Q: What does r2SCAN meta-GGA give for the (11-20) surface of Sc2SeS in P63/mmc (5.5 Å film)?
A: The work function φ is 2.91 eV.

Q: What does r2SCAN meta-GGA give for a vanadium substitutional on Ti in MoSi2-type PdTi2 in I4/mmm (5.56% V doping) (remark: doubtful: the average over energy may be far from the value at the Fermi level itself, and can even change the other way)?
A: The density of electronic states g(E) within roughly 0.4 eV on either side of the Fermi level is 0.739 states/eV per atom.

Q: What does HSE06 hybrid DFT give for a (10-10)-oriented surface of Al5Co in P-3m1 (9.7 Å thick film) (remark: doubtful)?
A: The work function φ is 4.13 eV.

Q: What does r2SCAN meta-GGA give for Mo_{Si} in Mg2O4Si in P-3m1 (1-in-6 replacement)?
A: The net spin magnetisation per cell is 2 Bohr magnetons and the maximum local spin moment is 1.069 Bohr magnetons.

Q: What does r2SCAN+D3(BJ) give for a (10-10)-oriented surface of AuClRb2 in R-3m (6.8 Å thick film)?
A: The valence band maximum below the vacuum level is 4.34 eV.

Task: estimate the MACE-MPA-0 (machine-learned potential) result for W_{Si} (q = 0) (site 4 of 5) in Ge5MoSi5W4 in Cm (30-atom host supercell, chemical potentials taken from the elemental phases).
Answer: E_f 2.36 eV

Task: estimate the r2SCAN meta-GGA result for Zn_{Li} in double perovskite AlH6K2Li (1-in-4 replacement).
Answer: a 7.787 Å, mean dopant–neighbour distance over the 6 closest atoms 2.079 Å and relative change in volume per atom 0.920 %

Q: What does HSE06 hybrid DFT give for a (11-20)-oriented surface of BiGaO3 in R-3 (10.3 Å thick film)?
A: The calculated band gap E_g is 4.22 eV.

Task: estimate the DSH result for Li4Sr3Ge2N6 in C2/m.
Answer: calculated largest gap near E_F 4.019 eV and calculated HOMO-LUMO energy gap ΔE_HL 4.019 eV

Q: What does DFT (PBEsol) give for ordered W1.5Mo1.5Al in Pmm2?
A: The Debye temperature Θ_D from the average sound velocity is 452.9 K.

Task: estimate the HSE06 hybrid DFT result for a (010)-oriented surface of AlAuS2 in P2/c (7.1 Å thick film).
Answer: specific surface energy 0.09 J/m^2

Q: What does MACE-MPA-0 (machine-learned potential) give for Co2MnNi4Pt in Fmm2?
A: The shear sound speed (polycrystalline) is 2.861 km/s and the Debye temperature Θ_D from the average sound velocity is 416.0 K.

Q: What does r2SCAN meta-GGA give for In_{Ga} in Al5Ba4GaSr in P-6m2 (1-in-4 replacement)?
A: The substitution energy E_sub is -0.52 eV.

Q: What does DFT (PBEsol) give for the (100) surface of CaLa2ThN4 in I4/mmm (7.7 Å film)?
A: The specific surface energy is 0.77 J/m^2.

Task: estimate the HSEsol result for a (100)-oriented surface of AcNaPb2S4 in I4/mmm (11.8 Å thick film).
Answer: valence band maximum below the vacuum level 4.81 eV

Task: estimate the BEEF-vdW result for a (100)-oriented surface of Co2FeSb2Sc in Pmn2_1 (8.3 Å thick film).
Answer: density of electronic states g(E) within roughly 0.2 eV on either side of the Fermi level 0.563 states/eV per atom, DOS spin polarization near E_F 10.84 % and maximum local spin moment 2.626 Bohr magnetons

Q: What does r2SCAN meta-GGA give for Fe3Pt5Ni2 in P2/m?
A: The formation energy is -0.30 eV/atom.

Q: What does HSE06 hybrid DFT give for a neutral H interstitial in HfCoAs in Pnma (24-atom cell, from the pure elements) (remark: doubtful: it includes the strain energy of another functional's geometry)?
A: The E_f is 0.62 eV.

Q: What does r2SCAN meta-GGA give for AgO3Te in P2_1/m?
A: The a is 5.484 Å, the b lattice parameter is 7.413 Å and the c-axis lattice parameter is 6.940 Å.

Task: estimate the DFT (PBEsol) result for the (001) surface of CrSbS3 in Pnma (12.5 Å film).
Answer: conduction band minimum below the vacuum level 4.54 eV

Q: What does rVV10 give for Si_{Mo} in 3R-MoS2 in R3m (1-in-12 replacement) (remark: doubtful: the moment doesn't fit the electron count, so bands are partly filled on this k-mesh)?
A: The net spin magnetisation per cell is 1.873 Bohr magnetons and the maximum local spin moment is 0.226 Bohr magnetons.

Q: What does DFT (PBEsol) give for a (100)-oriented surface of Ge3PtSr in I4mm (4.5 Å thick film)?
A: The specific surface energy is 0.89 J/m^2.

Q: What does PET-OMat-S (machine-learned potential) give for Ag4F13Ga2Mg2O in Pm (intermediate defect pair) (remark: doubtful)?
A: The energy of the pair relative to the two isolated defects is 0.132 eV.

Q: What does PET-MAD-S 1.6 (machine-learned potential) give for Mg substituting for Na (site 1 of 2) in Na2PbCdCl6 in R3 (1 in 8)?
A: The substitution energy E_sub is 0.04 eV.

Q: What does HSE06+BSE give for a sheet of Bi2SSeI2 in Pm (1 layer)?
A: The E_b^exc of the direct-exciton ground state is 0.782 eV and the optical gap (lowest bright exciton) is 2.123 eV.

Q: What does HSE06 hybrid DFT give for Hf_{Sc} in ScTi3 in P6_3/mmc (1-in-6 replacement)?
A: The density of electronic states g(E) within roughly 0.4 eV on either side of the Fermi level is 0.666 states/eV per atom.

Task: estimate the r2SCAN meta-GGA result for a (11-20)-oriented surface of Al3InP2Sb2 in P3m1 (4.2 Å thick film).
Answer: valence band maximum below the vacuum level 5.67 eV

Task: estimate the vdW-DF3-opt2 result for Hf6In2N in P-3m1.
Answer: density of electronic states g(E) within roughly 0.2 eV on either side of the Fermi level 0.997 states/eV per atom

Q: What does MS-PBEl give for Pb_{Ta} in PdTa in P4/nmm (1-in-16 replacement)?
A: The density of electronic states g(E) within roughly 0.4 eV on either side of the Fermi level is 0.496 states/eV per atom.

Task: estimate the r2SCAN meta-GGA result for a slab cut parallel to the (110) plane of Ba5GaMg4 (~9 Å slab cut parallel to {110} of the cubic parent structure, with Ge occupying the outermost Ga sites).
Answer: density of electronic states g(E) within roughly 0.2 eV on either side of the Fermi level 0.966 states/eV per atom

Task: estimate the r2SCAN meta-GGA result for the (100) surface of SrAu2SiSe4 in I222 (16.4 Å film).
Answer: valence band maximum below the vacuum level 5.29 eV

Task: estimate the HSE06 hybrid DFT result for ZnCd4Se5 in I-4.
Answer: a 9.569 Å, c-axis lattice parameter 6.051 Å, mass density 5.453 g/cm³, nearest-neighbor distance averaged over all atoms 2.566 Å and average bond length from Se to its 4 closest atoms 2.623 Å